{"compound": "chalcopyrite zinc germanium arsenide", "space_group": "I-42d", "system": "ε_[100] = -1%, uniaxial", "method": "GW (G₀W₀@HSE06)", "calculated E_gap [eV]": 1.3, "expt.": "unstrained ZnGeAs2 (chalcopyrite, I-42d): band gap 1.15 eV (at Γ)"}
{"compound": "Cu2 Sb1 Sn1", "space_group": "R-3m", "method": "PBEsol", "density of states N(E) averaged over approximately EF ± 0.2 eV [states/eV per atom]": 0.406, "average electron speed at the Fermi level [10⁵ m/s]": 11.25, "orientationally averaged unscreened plasma frequency [eV]": 8.988, "intraband plasma energy for polarisation parallel to the basal plane [eV]": 8.455, "free-carrier plasma energy in the c direction [eV]": 9.967, "direction-averaged resistivity scaling figure of merit (ρ0λ) [10⁻¹⁶ Ω m²]": 7.517}